Calculated properties

Task: estimate the B3LYP result for Ag2CdSSiTe3 (Cm).
Answer: calculated band gap 1.23 eV

Task: estimate the DFT-r2SCAN result for Al2AsInP2 (P3m1) (ε_biax = +1.5% in the (10-10) plane).
Answer: energy relative to the unstrained cell 4.906 meV/atom and mean in-plane stress, positive in tension 2.269 GPa